DFT results

crystal & symmetry & case & functional & result \\
\hline
NpSn3 & Pm-3m & - & r²SCAN & magnetic moment 0.00 μB per atom \\
Au$_2$Si$_2$U & I4/mmm & - & r²SCAN & volume per atom 18.8 Å^3/atom \\
SbScTi$_2$ & Cmcm & - & r2SCAN+rVV10 & volume per atom 20.0 Å^3/atom \\
BrF$_5$Y$_2$ & P-3 & - & GW (G0W0 from r2SCAN) & theoretical band gap E$_g$ 8.15 eV \\
Ca$_3$Ge$_4$Ir$_4$(211) slab & I-43m & - & r2SCAN+rVV10 & surface energy σ 1.55 J/m^2 \\
Ga$_3$Nb$_2$Ti$_3$ & P6$_3$/mcm & - & r²SCAN & magnetic moment 0.00 μB per atom \\
Cl$_3$LiMg & P3m1 & - & r2SCAN+rVV10 & theoretical band gap E$_g$ 5.17 eV \\
Al$_2$Ge$_2$Ra(001) slab & I4/mmm & same orientation, cut at a different position & r²SCAN & surface energy σ 1.07 J/m^2 \\
Al$_2$CuTe$_4$Tl(001) slab & I-4m2 & - & r2SCAN+rVV10 & semi-local DFT ionization potential (IP) 3.54 eV; semi-local DFT electron affinity (EA) 2.76 eV \\
Rh/Ni/Ru(0001) slab at T = 190 °C with an applied strain of −2% & - & - & VASP (RPBE) & d-band center ε$_d$ -1.55 eV; lowest second-layer exchange energy -0.17 eV; ΔE for CO adsorption -1.63 eV; vibrational frequency of the C–O stretch of CO on the atop site 2040 cm⁻¹ \\
Rb2SbCl6 & P4/mmm & - & HSE & ΔH$_f$ -1.43 eV per atom \\
GeLaRh & Pnma & - & GGA-PBEsol & crystallographic density D$_x$ 8.83 g/cm³; density of states at the Fermi level 0.30 per eV per atom \\